{"compound": "ZnSe", "space_group": "Fm-3m, cubic", "measured": "ZnSe (cubic, F-43m): density = 5.26 g/cm³", "method": "DFT-r2SCAN", "theoretical density [g/cm^3]": 6.380, "average nearest-neighbour interatomic distance [Å]": 2.658, "lattice parameter a [Å]": 5.316, "min. NN distance for Zn [Å]": 2.658}
{"compound": "Ta2ZrWGe2", "space_group": "I4mm, tetragonal", "system": "fixed HfZrTa2Ge2 cell", "method": "DFT-PBEsol", "frequency of the lowest Γ-point optical mode (negative values denote imaginary frequencies) [cm-1]": 67.12}
{"compound": "ordered BaSi0.5Ge0.5O3", "space_group": "P21, monoclinic", "method": "DFT-r2SCAN", "remark": "doubtful", "hole effective mass (harmonic mean over directions) [m_0]": 4.676}
{"compound": "CdAg2SiSSe3", "space_group": "Cm, monoclinic", "system": "+2% biaxial strain in (001), no Poisson relaxation", "method": "DFT-PBEsol", "theoretical minimum vertical band gap [eV]": 0.370}
{"compound": "ordered ScAl0.75Ga0.25O3", "space_group": "P-1, triclinic", "method": "DFT-r2SCAN", "static dielectric constant κ": 19}
{"compound": "NaKCsSb", "space_group": "P-3m1, trigonal", "method": "DFT (LDA)", "volume per atom [Å3/atom]": 38}
{"compound": "La3RuZn2", "space_group": "P4/mmm", "system": "-1.6% biaxial strain in the (001) plane", "method": "OFR2", "mean density of states in a window of roughly ±0.2 eV centred on E_F [states/eV per atom]": 0.999, "strain energy per atom [meV atom⁻¹]": 3.770, "mean in-plane stress (negative in compression) [GPa]": -1.143}
{"compound": "GaNaSe2", "space_group": "I-42d, tetragonal", "method": "PBEsol+D3", "remark": "doubtful: it relaxed to a cell whose proportions differ from the given one's by over 8%", "volume per atom [Å3/atom]": 24}
{"compound": "CdBeSe2", "space_group": "I-42d, tetragonal", "method": "HLE17", "conduction-band effective mass [m_0]": 0.22}
{"compound": "Cl", "space_group": "Cmce, orthorhombic", "system": "pressure: 8 GPa", "method": "HSE06+BSE", "ground-state direct-exciton binding energy [eV]": 1.447, "BSE refractive index at 589 nm": 2.463}
{"compound": "Cu3Ag5", "space_group": "P4/mmm, tetragonal", "method": "DFT-r2SCAN", "remark": "doubtful: two programs disagree under PBEsol", "unit cell dimension c [Å]": 15.14, "average distance from the Ag site to its 12 nearest neighbors [Å]": 2.802}
{"compound": "Al3Rh2Ru", "space_group": "P4/mmm, tetragonal", "method": "PET-OMat-S (machine-learned potential)", "elastic constant C44 [GPa]": 107.7, "ν_H": 0.258, "speed of sound (longitudinal, polycrystalline) [km s⁻¹]": 6.530, "speed of sound (shear waves, polycrystal) [km s⁻¹]": 3.730, "Debye temperature from elastic wave velocities [K]": 518.1}